Computed values

With DFT-r2SCAN, we obtain for bismuth in fcc copper at the (111)/(-1-15)[1-10] asymmetric tilt boundary (Σ = 9) (most stable site, one solute atom per 1.00 nm²) a shortest Bi-Cu distance from the solute of 2.62 Å, a Bader charge of the Bi solute of 0.12 e and a Voronoi volume of the Bi solute of 14.7 Å³.